HSE06 (on a learned potential's structure, mesh ang: 32) gives a Σ27(115) grain boundary in Ir (structure 2) with H substituted at the tight site a mean segregation energy ΔE_seg per point defect of -0.49 eV and a grain-boundary energy γGB of 1.69 J/m^2.
HSE06 with spin–orbit coupling predicts that B for Ge in the film (site 3, with 5 Ti, 1 Ge and 1 Si as neighbours) at a contact of amorphous Ti0.50(Si,Ge)0.50 on Si0.5Ge0.5, sample 13 has a dopant segregation energy referenced to the bulk of -1.08 eV and a ΦBn shift of -0.151 eV.